Calculated properties

We ran r2SCAN on SnOs₂Ti (Fm-3m, No. 225) and found that its formation energy from the elements is -0.32 eV atom⁻¹.
We ran GFN1-xTB (tight binding) on ordered W₀.₅Mo₀.₅Se₂ (Cm, No. 8) (P = 4 GPa) and found that its minimum optical phonon frequency ω_min at the Γ point (imaginary modes negative) is 89.84 cm-1.